Computed values

HSE06 predicts that monoclinic GeSi2O6 (C2/c) has a theoretical energy gap of 6.63 eV.
HSE06 gives tetragonal Zn2GeTe4 (I-42m) a theoretical energy gap of 1.12 eV.
HSE06 gives tetragonal strontium rhodium niobium oxide (Sr8Rh3NbO16) (I-42m) a theoretical energy gap of 0.36 eV.
HSE06 predicts that triclinic C12H26N8O10Pt (P-1) has a theoretical energy gap of 4.20 eV.